Computed values

When manganese titanium sulfide (Mn3TiS6) (R3) is calculated with r2SCAN meta-GGA (remark: may be too low, without LO-TO splitting), the phonon cutoff frequency is 337 cm^-1.

When neodymium nickel aluminum sulfide (Nd3NiAlS7) (P6_3) is calculated with r2SCAN meta-GGA, the phonon cutoff frequency is 492 cm^-1, the frequency of the uppermost LO branch as q → 0 is 490 cm^-1, the average phonon frequency is 206 cm^-1, the Debye temperature θD from the average phonon frequency is 395 K, the max. phononic bandgap width is 70 cm^-1 and the zero-point energy (ZPE) is 38.3 meV per atom.